DFT results

formula & space group & case & theory & remark & isotropic HFCC of ⁸⁹Y [MHz] & Y-89 axial HFCC b (A∥ = a_iso + 2b) [MHz] \\
\hline
cubic Y2O3 & Ia-3 & Al on Y's site next to a vacancy of O, charge +1, spin 1/2, on the Y site with 6 O at a mean 2.28 Å, about C1 symmetry, nucleus: Y with 5 O at 2.21 to 2.37 Å, with the most spin & PBEsol on HSE06 geometries & hardly checked against measurements for such a metal; the orbital term is left out, and may be large; the isotropic part lacks core polarization & -85.6 & -5.46 \\
monoclinic HfO2 & P21/c & Nb on Hf's site next to Y on Hf's site, charge -1, spin 1/2, about C1 symmetry, nucleus: Y with 7 O at 2.17 to 2.36 Å, part of the defect, 3.3 Å from the atom with the most spin & PBEsol on HSE06 geometries & hardly checked against measurements for such a metal; the isotropic part lacks core polarization & -1.37 & -0.17 \\